Task: estimate the DFT (PBEsol) result for Ta3W in Cmcm (on the lattice of V3W).
Answer: electronic density of states near the Fermi level (within about 0.2 eV) 0.793 states/eV per atom

Q: What does vdW-DF-cx give for LaAg3Zn2 in P6/mmm?
A: The calculated bandgap energy is 0.00 eV.

Task: estimate the PET-MAD-S 1.6 (machine-learned potential) result for Sr4PBiO in I4mm.
Answer: second-order elastic constant C44 26.05 GPa, Hill-averaged Poisson ratio 0.215, polycrystalline longitudinal sound velocity 4.032 km/s, polycrystalline transverse sound velocity 2.430 km/s and Debye temperature from elastic constants 259.2 K

Task: estimate the hybrid DFT (HSE06) result for Pb2MgS2Se in P-3m1, No. 164 (fixed Pb2CdS2Se cell).
Answer: ⟨d_NN⟩ 2.888 Å and average Mg-site bond length (6 nearest neighbors) 2.755 Å

Task: estimate the BLYP result for BaMgCd in P-6m2, No. 187 (remark: doubtful: it relaxed to a cell whose proportions differ from the given one's by over 8%).
Answer: mean atomic volume 36.4 Å³/atom

Q: What does MACE-MPA-0 (machine-learned potential) give for Cs2NaInI4 in P2/m, No. 10 (biaxially strained by +3% in the (001) plane)?
A: The mean atomic volume is 49.9 Å³/atom.

Q: What does hybrid DFT (HSE06) give for Pt5Cu in P-62m, No. 189 (remark: without LO-TO splitting)?
A: The top zone-centre optical mode is 180 cm-1.

Task: estimate the DFT-LDA result for Ba3BeN2O in P4/mmm.
Answer: mean atomic volume 19.7 Å³/atom

Q: What does hybrid DFT (HSE06) give for MgAg2SiS4 in I-4, No. 82?
A: The mean atomic volume is 21.9 Å³/atom.

Task: estimate the DFT (r2SCAN) result for Hf3Fe2Ni in P4/mmm, No. 123 (uniaxially strained by +1% along [100]) (remark: without LO-TO splitting).
Answer: top zone-centre optical mode 234 cm-1

Q: What does DFT (r2SCAN) give for TlBiS2 in R3m, No. 160 (remark: without LO-TO splitting)?
A: The top zone-centre optical mode is 248 cm-1.

Q: What does DFT (PBEsol) give for Hf3Bi2 in R-3m?
A: The electronic density of states near the Fermi level (within about 0.2 eV) is 0.552 states/eV per atom, the isotropic shear modulus μ (Hill approximation) is 41.62 GPa, the VRH-averaged elastic modulus E is 107.5 GPa, the second-order elastic constant C11 is 142.2 GPa, the second-order elastic constant C12 is 54.56 GPa and the second-order elastic constant C13 is 57.62 GPa.

Q: What does DFT (PBEsol) give for AuGe in P63/mmc, No. 194?
A: The electronic density of states near the Fermi level (within about 0.2 eV) is 0.328 states/eV per atom, the average v_F is 10.73 10⁵ m/s, the direction-averaged Drude plasma frequency is 7.463 eV, the in-plane Drude plasma frequency is 7.614 eV, the Drude plasma frequency for light polarized along c is 7.151 eV and the ρ × λ (directional average) is 9.908 10⁻¹⁶ Ω m².

Q: What does PET-OMat-S (machine-learned potential) give for MgRuNi2C in P4/mmm, No. 123?
A: The isotropic shear modulus μ (Hill approximation) is 97.12 GPa, the VRH-averaged elastic modulus E is 248.0 GPa, the second-order elastic constant C11 is 312.7 GPa, the second-order elastic constant C12 is 108.8 GPa, the second-order elastic constant C13 is 91.02 GPa and the second-order elastic constant C33 is 479.6 GPa.

Q: What does DFT (r2SCAN) give for Pb2Sn2MgTe5 in R3m, No. 160?
A: The hole effective mass m_h* harmonically averaged over directions is 0.116 m0.

Task: estimate the hybrid DFT (HSE06) result for CsMgAgS2 in Cmme, No. 67 (biaxially strained by -1.5% in the (010) plane) (remark: without LO-TO splitting).
Answer: top zone-centre optical mode 389 cm-1

Task: estimate the optB86b-vdW result for Li2AuGe in F-43m, No. 216.
Answer: electronic density of states near the Fermi level (within about 0.2 eV) 0.264 states/eV per atom and average v_F 9.509 10⁵ m/s

Q: What does PET-OMat-S (machine-learned potential) give for MgCdSe2 in R3m?
A: The mean atomic volume is 28.4 Å³/atom.

Q: What does DFT (r2SCAN) give for MgHgZnS3 in Pmm2, No. 25?
A: The electron band mass is 0.20 m0.

Task: estimate the DFT (r2SCAN) result for AgTlSSe in I212121, No. 24.
Answer: mean atomic volume 27.4 Å³/atom

Q: What does hybrid DFT (HSE06) give for Na3AgF3Br in Pm-3m, No. 221 (remark: without LO-TO splitting)?
A: The top zone-centre optical mode is 342 cm-1.

Task: estimate the DFT (r2SCAN) result for LaAgMo2O8 in I-4, No. 82 (at 20 GPa).
Answer: relative change in volume ΔV/V_0 -15.42 %

Task: estimate the hybrid DFT (HSE06) result for In2Al2NAs3 in P-4m2, No. 115.
Answer: calculated smallest valence-to-conduction band gap at the same k-point 0.487 eV

Task: estimate the PBEsol+DMFT result for Pd3In in Pm-3m, No. 221.
Answer: max. long-lived d moment (PM state) 0.027 Bohr magnetons, largest instantaneous d-electron local moment 0.672 Bohr magnetons and m*/m_band 1.053